{"formula": "Σ51 (117)[1-10] symmetric tilt grain boundary in fcc Ag", "xc": "r²SCAN", "d_min(Ag-Ag) [Å]": 2.73}